Computed values

CsTlI₄ in P2₁/c, monoclinic
functional: r2SCAN+rVV10
electron mass (at 5° from the normal to the ab plane): 0.41 m_e
electron mass (at 5° from a): 0.97 m_e
electron mass (along b): 1.9 m_e

BaAuO₂ in P6₃/mmc, hexagonal
functional: r2SCAN
interband ε2 (0.5 eV): 3.5
interband ε2 (0.75 eV): 0.36
interband ε2 (1 eV): 0.03
interband ε2 (1.25 eV): 0.00
interband ε2 (1.5 eV): 0.24
interband ε2 (2 eV): 4.0

CsMgAs in P4/nmm, tetragonal
functional: HSE06
calculated least direct gap: 1.87 eV
calculated band gap with spin-orbit coupling: 1.70 eV

CaPtGe₂ in Immm, orthorhombic
functional: r2SCAN
mean interband ε2 from 800 to 2500 nm: 25

TiVZn₂ in P4/mmm, tetragonal
functional: r2SCAN
energy of formation: -0.16 eV/atom

FeTiTe₃ in P2₁/m, monoclinic
functional: r2SCAN
mean spins with what they induce (Fe): 3.44 μB
mean spins with what they induce (Ti): 0.25 μB

Ti₃W₂MoB₄ in Amm2, orthorhombic
functional: r2SCAN
mean Bader basin volume (Ti): 9.2 Å³
mean Bader basin volume (W): 15.4 Å³
mean Bader basin volume (Mo): 14.0 Å³
mean Bader basin volume (B): 10.1 Å³

Ba₆Fe₈S₁₅ in I4/m, tetragonal
functional: r2SCAN with spin–orbit coupling
orbital moments (spins along c, Fe): 0.036 μB
orbital moments (spins along a, Fe): 0.049 μB